{"compound": "Bi1 Ca2 O6 Ta1", "space_group": "I4/m", "method": "PBE", "remark": "doubtful: it includes the strain energy of another functional's geometry", "E_form [eV/atom]": -2.45}